r2SCAN+rVV10 run on clean platinum (111) surface, reaction Hf(MeCp)2Me2 → C14H19Hf* + H* (by C-H scission; Hf(MeCp)2Me2 = dimethylbis(methylcyclopentadienyl)hafnium), 1.07 nm² cell (remark: its electronic state is in doubt) finished: partial charge of the reacting Pt atom at the transition state from Bader analysis = 0.07 e, partial charge of the reacting C atom at the transition state from Bader analysis = -0.27 e, partial charge of the reacting H atom at the transition state from Bader analysis = 0.12 e